formula & symmetry & method & V/N [Å^3/atom] \\
\hline
KPd$_3$Br$_7$ & R3, #146 & r2SCAN+rVV10 & 26.7 \\